formula, space group, system, functional, remark, result
"surface SiH3N(CH3)2 splitting into N(CH3)2 and SiH3, all adsorbed, on Ni/Si-terminated NiSi(111) precovered with 2.6 PF3 per nm²", -, slab cell with a surface area of 1.16 nm², rev-vdW-DF2, "this method missed its lab check on clean surfaces' barriers; the saddle has no imaginary mode on a rigid slab; the layer rearranges into a higher form than its reference, and a lower one may exist", energy of the activated complex relative to the reactant in the gas phase -0.92 eV
Ga2O3 in the amorphous phase, -, "O atom (neighbours Ga at 1.85 Å (which has 5 O), Ga at 1.92 Å (4 O), Ga at 1.96 Å (4 O); 2.35 Å from the defect) at an O vacancy holding one H (charge -1; as H on metal; the missing O was bonded to 3 Ga; nearest metals Ga at 1.5 Å, Ga at 1.7 Å, Ga at 2.0 Å, Ga at 3.1 Å and Ga at 3.3 Å)", r²SCAN ΔSCF, "not checked against measurements; a learned potential made the glass; metals trap two of the electrons; without the cell's charged background, about 0.2 eV higher per unit of positive charge", O 1s core-level binding energy shift relative to the O average in the defect-free film -0.50 eV
tetragonal (P42/nmc) ZrO2 with Sr on 6.25% of the cation sites and W on 6.25% of the cation sites, -, "stress-free, one quasi-random Zr28Sr2W2O64 cell", GGA-PBEsol, the same calculation in r2SCAN+rVV10 missed its lab check, energy above the polar orthorhombic phase (Pca2_1) -15.3 meV per formula unit
cubic Co (cobalt), #225, "Sn impurity on the (111) surface, tin adatom in a threefold fcc hollow of the terrace, coverage of one atom per 7.3 Å of step, on unreconstructed vicinal (332) with terraces of width 11.3 Å and close-packed B steps exposing triangular microfacets", GGA-PBEsol, -, height h above the ideal (unrelaxed) terrace 2.08 Å; minimum Sn-Co distance 2.56 Å
"MFM capacitor at V = 0 (film: Pca21 Hf0.5Zr0.5O2 (001), both electrodes: TaN (111) with Ta termination)", -, "t_FE = 10 cation layers, ordered cations, B1-TaN strained to the FE lattice, abrupt monodomain model, P vs. cubic fluorite", RPBE on r²SCAN+rVV10 geometries, the same calculation in HSE06 missed its lab check; an electrode reconstructed, n-type SBH (polarization away from the interface) 0.90 eV; n-type Schottky barrier with polarisation pointing towards the interface 1.64 eV; p-type SBH (polarization away from the interface) 3.26 eV; Φ_p (P pointing toward the interface) 2.52 eV
"TiN(111), with a full layer of NH in the places of the next N", -, "Cl atom (bonded to B; accepting 2 H bonds from N; one of 3 alike) of intact adsorbed BCl3, coverage 1.08 per nm²", r²SCAN ΔSCF on r²SCAN+rVV10 geometries, not checked against measurements; an idealized termination, "BE(Cl 2p3/2) + Φ(adsorbate-free surface) − BE(Cl 2p3/2, Cl bonded to B in BCl3 gas) -5.33 eV; Cl 2p3/2 BE shift, initial-state part (adsorbate-free surface WF added, reference: Cl bonded to B in gas-phase BCl3) -3.27 eV; Cl 2p3/2 BE shift due to final-state effects, referenced to Cl bound to B in BCl3 vapor (WF of the adsorbate-free surface added to the BE) -2.06 eV"
Al(CH3)2(NH2) + NH3 → Al(CH3)(NH2)2 + CH4 (gas-phase protonolysis), -, -, ωB97X-D3(BJ), -, interatomic distance R(Al-N) of the newly created bond in the first product 1.78 Å; MBO(Al–N) for the new bond in the first product 1.17; Hirshfeld charge of Al in the first product 0.58 e; newly formed H–C bond distance in product 2 1.10 Å; second-product Mayer bond order for the newly created H–C bond 1.00
an O vacancy near the interface of HfSiO4 on Si(001), -, "7.1 Å into the amorphous HfSiO4 from interface 1, the upper (001) face of Si against HfSiO4, at a site bonded to 2 Hf + 1 Si, Fermi level at the VBM of Si, against O2 molecules", HSE, one site in one model; a nearby site is lower; a lower state of another sort isn't counted; not converged with the cell's size; a lower structure may be missing; not checked against measurements, E_form(q = +2) 4.09 eV
"Pt(111) surface carrying 11.2 adsorbed iodine atoms per nm², with no termination before adsorption", -, "reaction 1/2 I2(g) → I(surface), 0.80 nm² slab cell", r²SCAN+rVV10, "this method missed its lab check; a rebuilt layer, which a real surface needn't reach; r2SCAN+rVV10's magnetism here may be an artefact", mean energy of reaction for raising the coverage from 7.5 per nm² to this value -0.34 eV
NO on hydroxylated wz-ZnO(0001) with 5.6 nm⁻² bridging OH, -, "molecular adsorption, coverage 0.92 nm⁻²", r²SCAN+rVV10, "a self-trapped state could be lower; the gap nearly closes, so it's sensitive to the cell and method; the slab has an unscreened polarization field; a bond of the surface opens", shortest bond from adsorbate N to surface Zn 2.15 Å; shortest bond from adsorbate N to surface O 1.29 Å; maximum change in N–O bond length upon adsorption 0.064 Å
"Ba,Nb-codoped polar orthorhombic ZrO2 (Pca2₁) with 3.12% Ba and 6.25% Nb on the cation sites", -, "zero stress, one Zr29Nb2BaO64 SQS supercell, best unconstrained minimum-energy path found for switching 32 f.u.", HSE06 on r²SCAN+rVV10 geometries, -, theoretical band gap E_g (at the transition state) 4.8 eV
the reaction RhH(CO)4* → Rh(CO)4* + H* on Rh(111) precovered with 9.9 H per nm², -, 1.01 nm² cell, rev-vdW-DF2, this method missed its lab check on clean surfaces' barriers, energy of the activated complex relative to the reactant in the gas phase -3.40 eV
"MFM capacitor at V = 0 (film: Pca21 Hf0.5Zr0.5O2 (001), both electrodes: TiN (111) with Ti termination)", -, "8 cation planes thick, ordered alloy, rock-salt TiN strained to fit the film, single domain, polarization counted from cubic fluorite, with Ga in place of all the outermost cations and 1/2 O removed for each outermost cation at its top interface, at the top electrode", LDA on r²SCAN+rVV10 geometries, the same calculation in r2SCAN+rVV10 missed its lab check; an interface reacted; includes any change in the interface's bonding, change in the interfacial barrier E_C − E_F on ferroelectric switching (P away from minus toward the electrode) 0.56 eV
2H-molybdenum diselenide, #194, Er dopant on a Mo site (ErMo), DD-RSH-CAM, this method missed its lab check, q_max (stable charge states) 0.00 e
atomic F adsorbate on the Mo(111) slab, -, "fluorine in the energetically favored site, area density 1.9 nm⁻²", BEEF-vdW on rescaled rev-vdW-DF2 geometries, the same calculation in rev-vdW-DF2 missed its lab check on pure metals, "energy of HF(g) → adsorbed F + ½ H2(g), negative if exothermic -1.53 eV"
4H-silicon carbide, -, "complex formed by a P dopant on a Si site and a Be dopant on a Si site (PSi–BeSi), 4H polytype, charge 0, spin 1/2, on the hexagonal site of Si and the quasi-cubic site of Si, about C1 symmetry, nucleus: C with 1 Be at 1.81 Å and 3 Si at 1.84 to 1.86 Å, 3.2 Å from the atom with the most spin", HSE, -, ¹³C hyperfine A-tensor eigenvalue closest to zero 4.87 MHz; middle principal component of the carbon-13 HFC tensor (ordered by magnitude) 5.06 MHz; ¹³C hyperfine tensor eigenvalue with the largest absolute value 23.1 MHz; core-polarization correction to the ¹³C Fermi-contact hyperfine coupling -6.50 MHz
"a-InGaZnO4 (low density, 4.75 g/cc)", -, "In atom (neighbours O at 2.06, 2.06, 2.10, 2.16 and 2.35 Å; nearest metal Ga at 3.17 Å; 6.18 Å from the defect) at an O vacancy (charge +1; the missing O was bonded to 1 In, 1 Ga and 2 Zn; nearest metals Ga at 2.0 Å, In at 2.1 Å, Zn at 2.7 Å, Zn at 2.8 Å and In at 3.3 Å)", r²SCAN, a learned potential made the glass; this form is never the stable one in HSE06, s-orbital spin population in the atom's PAW sphere 0.003 electrons; l = 1 projected spin population in the atom's PAW augmentation sphere 0.002 electrons; spin-up minus spin-down d occupation in the atom's PAW sphere 0.001 electrons
"•N≡Ga3 dangling bond with an added F, near the interface of Si3N4 on polar-face GaN", -, "1.1 Å from the Si3N4/N-face GaN(000-1) interface (interface 2), on the GaN side", HSE, one site in one model; the passivant doesn't stay bonded at the defect; the defect moves or rebonds away from this site; this method missed its lab check, "14N isotropic hyperfine interaction at the main spin-bearing atom, charge state -1 35.7 MHz"
cubic ordered AlSb0.125As0.875, #216, "Re dopant on an Al site (ReAl), ordered alloy, 16e, local environment 3As+1Sb, average bond 2.49 Å", DD-RSH-CAM, "spin-orbit coupling matters here, and is left out; less sure for a partly filled d or f shell", charge-state transition level (+/0) referenced to the VBM 0.69 eV; charge-state transition level (+/0) under the CBM 1.09 eV
rutile TiO2/ZrO2 (101) superlattice, -, "1/3 cation-layer stacking, stress-free Pc structure, axes of the ideal rutile cell", PBEsol on r²SCAN+rVV10 geometries, not checked against measurements, mean Born dynamical charge of titanium in the a direction 5.25 e; average Ti Born charge Z* parallel to b 5.73 e; mean cc component of the Born effective charge tensor of Ti 5.95 e; mean Born dynamical charge of zirconium in the a direction 5.59 e; average Zr Born charge Z* parallel to b 5.61 e; mean cc component of the Born effective charge tensor of Zr 6.79 e
SiO2/Si(001) interface (model 3), -, "Si dangling bond (backed by three Si, a centre of the Pb family) near the interface, 0.9 Å into the Si from interface 1, total charge 0, reaction: Si-H + H′2 → Si-H′ + HH′", r²SCAN, one path at one site in one model; the same calculation in HSE06 missed its lab check, "E_a (forward) 2.57 eV; energy of the transition state relative to the final state 2.44 eV; reaction energy, ΔE 0.13 eV"
the gas-phase protolysis In(CH3)3 + CH3CH(CH3)OH → In(CH3CH(CH3)O)(CH3)2 + CH4, -, -, CCSD(T)//ωB97X-D3(BJ), -, ΔH_r(T = 298 K) -76.9 kJ/mol
Ga vacancy near the pseudomorphic In0.5Ga0.5As/InP(001) interface, -, "2.3 Å from interface 1 on the In0.5Ga0.5As side, site with 4 As neighbors", HSE, one site in one model; one charge is only metastable; the defect moves or rebonds away from this site; not converged with the cell's size; this method missed its lab check; includes rebonding, "E_T,vert(+1→0) − E_V(In0.5Ga0.5As) 0.96 eV; Franck-Condon relaxation energy in charge state 0 after the vertical transition from +1 0.30 eV; E_T,vert(0→+1) − E_V(In0.5Ga0.5As) 0.42 eV; Franck-Condon relaxation energy in charge state +1 after the vertical transition from 0 0.25 eV; ΔQ (+1/0) 6.7 amu^½ Å"
Si-doped Σ11(113)[1-10] symmetric tilt grain boundary in bcc W, -, "replacing W, 3.0 solute atoms per nm²", r²SCAN, -, shortest Si–W interatomic distance 2.50 Å; net atomic charge of the Si solute from Bader analysis -0.50 e; change in grain boundary normal expansion with respect to the clean boundary -0.17 Å